First-principles data

Crystal, Space group, System, Theory, Atomic volume [Å3/atom]
ordered In₀.₂₅Ga₀.₇₅As₀.₂₅Sb₀.₇₅, "R3m, #160", -1.5% biaxial strain in the (0001) plane, PET-OMat-S (machine-learned potential), 29